DFT results

According to r²SCAN+U shifted to the HSE06 gap, Li3Ni2O6Ru (C2/m) has a refractive index at long wavelengths of 2.39, an electronic permittivity of 5.72, a refractive index at 589 nm of 3.06, a birefringence at long wavelengths of 0.308, a birefringence at 589 nm of 0.992 and an onset of direct absorption at 1 per μm of 2.16 eV. At the r²SCAN level, AlMg2PdPt2Zr3 (Amm2) shows a states at the Fermi level of 0.55 per eV per atom. According to r²SCAN, BaPd2SnSb (P4/nmm) has a field gradient Vzz (Ba) of -1.35 ×10²¹ V/m², a field gradient's asymmetry (Ba) of 0.00, a quadrupole coupling size (Ba) of 7.72 MHz, a highest NQR line (Ba) of 3.86 MHz, a field gradient Vzz (Sn) of -3.03 ×10²¹ V/m² and a field gradient's asymmetry (Sn) of 0.00. At the r²SCAN level, perovskite-type BCeRh3 shows a field gradient Vzz (Ce) of 0.00 ×10²¹ V/m², a field gradient Vzz (Rh) of -7.71 ×10²¹ V/m², a field gradient's asymmetry (Rh) of 0.00 and a field gradient Vzz (B) of 0.00 ×10²¹ V/m². According to r²SCAN, Cu3Te4 (C2/m) has a mean Bader basin volume (Cu) of 13.1 Å³ and a mean Bader basin volume (Te) of 28.9 Å³. According to r²SCAN, A15 Mo (remark: metallic, and in good metals electrons carry most of the heat) has an electronic thermal conductivity by Wiedemann Franz at 300 K of 36 W/(m K), a bulk over shear modulus of 2.58, a longitudinal sound speed of 6.36 km/s, a transverse sound speed of 3.22 km/s, a mean sound speed of 3.60 km/s, a Debye temperature of 427 K and a minimum lattice thermal conductivity of 1.1 W/(m K). In the lab, Mo (Im-3m) shows a longitudinal speed of sound of 6.44 km/s (polycrystal), a transverse speed of sound of 3350 m/s, or 3.35 km/s (298 K) and a Debye temperature of 460 K (calorimetric, natural isotopic composition). According to r²SCAN, Ag6LaY2 (P6/mmm) has a resistivity times mean free path along worst axis of 16.7 ×10⁻¹⁶ Ω m². According to r²SCAN, LaPt2Zn3 (P6/mmm) has a mean Bader charge (La) of 1.51 e, a mean Bader charge (Pt) of -1.08 e and a mean Bader charge (Zn) of 0.22 e. At the r²SCAN level, MgPd4Pt4 (I4/mmm) shows a states at the Fermi level of 1.06 per eV per atom. At the r²SCAN level, Ca4HfNb3N8 (R-3m) shows a formation energy of -1.48 eV per atom. At the r²SCAN level, Zr6Ni16Ga7 (Fm-3m) shows a states at the Fermi level per eV per atom of its element (Zr 4d) of 0.84, a states at the Fermi level per eV per atom of its element (Ni 3d) of 0.71, a states at the Fermi level per eV per atom of its element (Ga 4s) of 0.044 and a states at the Fermi level per eV per atom of its element (Ga 4p) of 0.42. At the r²SCAN level, Y2ZnGa3 (P3m1) shows an interband ε2 (0.5 eV) of 52, an interband ε2 (0.75 eV) of 24, an interband ε2 (1 eV) of 26, an interband ε2 (1.25 eV) of 27, an interband ε2 (1.5 eV) of 19 and an interband ε2 (2 eV) of 21. According to r²SCAN, K3O8P2Sr (C2/m) has a theoretical band gap of 1.13 eV. According to r²SCAN, C2Hf4SbSi (P-6m2) has a colour CIELAB (L*) of 76, a colour CIELAB (a*) of 2, a colour CIELAB (b*) of 0.00 and a colour CIELAB (C*) of 2. At the r²SCAN level, IrS4V2 (C2/m) shows a formation energy of -0.95 eV per atom. At the r²SCAN+rVV10 level, CsTlIn2I8 (R-3) shows a formation energy of -0.85 eV per atom.